Formula & Space group & System & Functional & Remark & Result & experiment \\
\hline
TaNbWVS$_8$ & Pmm2 & - & SOGGA & - & near-Fermi-level density of states (DOS, window half-width ≈ 0.4 eV) 0.492 states/eV per atom; largest atomic spin magnetic moment 0.930 μB & - \\
V2Ni3 & Cmcm & (001) surface, 6.1 Å film & DFT-r2SCAN & doubtful: it includes the strain energy of another functional's geometry & γ$_{surf}$ 2.43 J/m2 & - \\
(001) Sc$_2$Hf$_2$N$_3$ surface & C2/m & 10.8 Å film & DFT-PBEsol & - & E$_{vac}$ − E$_F$ 3.06 eV & - \\
Rh$_2$Au$_3$Zn$_4$ & P$\bar{3}$m1 & - & DFT-HSE06 & doubtful: it includes the strain energy of another functional's geometry & ΔE$_f$ -0.36 eV per atom & - \\
lithium hexahydridoplatinate(IV) & Fm$\bar{3}$m & bismuth-for-platinum substitution, 1 in 8 & AM05 & doubtful & theoretical largest energy gap near the Fermi level 0.411 eV & - \\
Cr4ZnC2P & P-6m2 & - & DFT-HSE06 & doubtful: it includes the strain energy of another functional's geometry & ΔE$_f$ 0.41 eV per atom & - \\
YScTa$_2$O$_8$ & P2 & - & DFT-r2SCAN & doubtful & directional harmonic mean hole mass ⟨1/m$_h$*⟩⁻¹ 2.807 m₀ & - \\
Pd2Si & P-62m & - & DFT-PBEsol & - & near-Fermi-level density of states (DOS, window half-width ≈ 0.4 eV) 0.216 states/eV per atom & - \\
Mn & P63/mmc & neutral Mn interstitial, 36-atom cell, from the pure elements & PET-OMAD-S (machine-learned potential) & doubtful: the cell, or its vacuum, may be too small for this result & E$_{form}$ 4.07 eV & - \\
Ta$_2$Al & I4/mcm & - & r2SCAN-L & doubtful: it includes the strain energy of another functional's geometry & ΔE$_f$ -0.21 eV per atom & Ta2Al (P42/mnm): formation enthalpy -34.2 kJ/mol (298 K, Knudsen effusion mass spectrometry) \\
NaMnBi & P4/nmm & germanium-for-bismuth substitution, 1 in 8 & MS-B86bl & doubtful: it includes the strain energy of another functional's geometry & substitution energy 0.69 eV & - \\
VCr$_4$Al & F$\bar{4}$3m & tungsten-for-chromium substitution, 1 in 16 & DFT-PBEsol & - & near-Fermi-level density of states (DOS, window half-width ≈ 0.4 eV) 0.612 states/eV per atom & - \\
Zr2Ni2Si3 & P21/m & Ti substituting for Zr (9-fold site), 1 in 8 & DFT-PBEsol & - & substitution energy 0.97 eV & - \\
CoNiCuAl$_2$ & P3m1 & platinum-for-copper substitution, 1 in 6 & DFT-r2SCAN & - & near-Fermi-level density of states (DOS, window half-width ≈ 0.4 eV) 0.595 states/eV per atom & - \\
Al5P2As3 & C2 & (100) surface, 17.7 Å film & DFT-r2SCAN & - & VBM depth below vacuum 5.15 eV & - \\
HfP$_2$O$_6$ClF & P3m1 & - & HSE06+D3 & - & directional harmonic mean hole mass ⟨1/m$_h$*⟩⁻¹ 2.540 m₀ & - \\